Computed values

Task: estimate the r2SCAN result for an ordered substitutional alloy with Al occupying 1/8 of the Ti sites in TiN (titanium(III) nitride) in #225 (neutral Ti7AlN8 cell of symmetry Fm-3m, in tension along [100], other stresses relaxed).
Answer: true stress σ at a tensile strain of 15% 33.3 GPa, true stress σ at a tensile strain of 17.5% 32.7 GPa and true stress σ at a tensile strain of 20% 31.5 GPa